Computed values

* gas-phase dissociation InMeCl2⁻ → InMeCl⁻ + Cl: ωB97M-V//ωB97X-D3(BJ) (remark: not checked against measurements) E_diss at 0 K 3.46 eV
* gas-phase dissociation Hf(OMe)4(NCMe)⁻ → Hf(OMe)3(NCMe) + OCH3⁻, NCMe: acetonitrile: ωB97M-V//ωB97X-D3(BJ) (remark: not checked against measurements) E_diss at 0 K 3.10 eV
* gas-phase dissociation thd⁻ → (CH3)3CC(O)CHCO + tBu⁻, parent molecule: the neutral radical of the 2,2,6,6-tetramethyl-3,5-heptanedionato ligand: ωB97M-V//ωB97X-D3(BJ) (remark: not checked against measurements) E_diss at 0 K 3.82 eV
* the gas-phase dissociation AlCl2(StBu)⁺ → AlCl2⁺ + StBu: ωB97M-V//ωB97X-D3(BJ) (remark: not checked against measurements) E_diss at 0 K 2.71 eV
* gas-phase fragmentation [Ir(CO)2(NO)]⁺ → [Ir(CO)2]⁺ + NO: ωB97M-V//ωB97X-D3(BJ) (remark: not checked against measurements; unsure, as CCSD(T) disagrees; a ground state's spin is unsure) E_diss at 0 K 1.80 eV
* IrCl2⁻ + O dissociation channel of isolated IrOCl2⁻: ωB97M-V//ωB97X-D3(BJ) (remark: not checked against measurements) E_diss at 0 K 3.84 eV
* gas-phase dissociation BCl2(OEt)⁻ → BCl(OEt)⁻ (as loosely held pieces) + Cl: ωB97M-V//ωB97X-D3(BJ) (remark: not checked against measurements; the ion is at best metastable; a dipole-bound anion wouldn't show in this basis) E_diss at 0 K 3.56 eV
* gas-phase dissociation La(iPrCp)⁺ (rearranged) → La + iPrCp⁺ (rearranged): ωB97M-V//ωB97X-D3(BJ) (remark: not checked against measurements; an atom's spin-orbit lowering may be too small) E_diss at 0 K 6.52 eV
* the gas-phase dissociation CF3O⁻ → CF3⁻ + O, parent molecule: trifluoromethoxy radical: ωB97M-V//ωB97X-D3(BJ) (remark: not checked against measurements) E_diss at 0 K 6.90 eV
* gas-phase dissociation NCl2Br⁻ (much stretched) → NClBr⁻ (as loosely held pieces) + Cl: ωB97M-V//ωB97X-D3(BJ) (remark: not checked against measurements) E_diss at 0 K 1.77 eV
* the gas-phase dissociation IrCl2(NH2)⁻ → IrCl(NH2)⁻ + Cl: ωB97M-V//ωB97X-D3(BJ) (remark: not checked against measurements) E_diss at 0 K 3.30 eV
* gas-phase dissociation HfI(NMe2)2⁺ → HfI(NMe2) + NMe2⁺: ωB97M-V//ωB97X-D3(BJ) (remark: not checked against measurements; a ground state's spin is unsure; the ion is taken intact, though it has a lower isomer) E_diss at 0 K 6.78 eV
* gas-phase dissociation V(O)Me⁺ → VO⁺ + CH3: ωB97M-V//ωB97X-D3(BJ) (remark: not checked against measurements) E_diss at 0 K 1.81 eV
* gas-phase dissociation GeH3Et⁺ → GeH2Et⁺ + H: ωB97M-V//ωB97X-D3(BJ) (remark: not checked against measurements) E_diss at 0 K 1.31 eV
* gas-phase fragmentation of the HfClBr⁻ anion to Cl⁻ and neutral HfBr: ωB97M-V//ωB97X-D3(BJ) (remark: not checked against measurements) E_diss at 0 K 3.02 eV
* gas-phase fragmentation [Ru(CO)4(OH2)]⁺ → [Ru(CO)4]⁺ + H2O: ωB97M-V//ωB97X-D3(BJ) (remark: not checked against measurements) E_diss at 0 K 0.73 eV
* gas-phase dissociation AuMe(PF3)⁺ → AuMe + PF3⁺: ωB97M-V//ωB97X-D3(BJ) (remark: not checked against measurements) E_diss at 0 K 3.86 eV
* gas-phase fragmentation of the CF3CO⁻ anion to F⁻ and neutral CF2CO, parent molecule: trifluoroacetyl radical: ωB97M-V//ωB97X-D3(BJ) (remark: not checked against measurements) E_diss at 0 K 2.10 eV
* gas-phase dissociation Hf(OMe)4(PH3)⁻ → Hf(OMe)3(PH3)⁻ (as loosely held pieces) + OCH3: ωB97M-V//ωB97X-D3(BJ) (remark: not checked against measurements; the ion is at best metastable) E_diss at 0 K 4.16 eV
* gas-phase dissociation HfH(NMe2)3⁺ → Hf(NMe2)3⁺ + H: ωB97M-V//ωB97X-D3(BJ) (remark: not checked against measurements) E_diss at 0 K 1.46 eV
* gas-phase dissociation HfCp(NH2)⁺ → Hf(NH2)⁺ + Cp: ωB97M-V//ωB97X-D3(BJ) (remark: not checked against measurements; spin-contaminated) E_diss at 0 K 4.55 eV
* dissociation of gaseous RuCl2(OH)⁻ into RuCl2 and OH⁻: ωB97M-V//ωB97X-D3(BJ) (remark: not checked against measurements) E_diss at 0 K 3.80 eV
* gas-phase dissociation BMe2(OH2)⁺ → BMe2⁺ + H2O: ωB97M-V//ωB97X-D3(BJ) (remark: not checked against measurements) E_diss at 0 K 1.57 eV
* the gas-phase dissociation HfF4(NCMe)⁺ (rearranged) → HfF3(NCMe)⁺ + F, NCMe: acetonitrile: ωB97M-V//ωB97X-D3(BJ) (remark: not checked against measurements) E_diss at 0 K 1.23 eV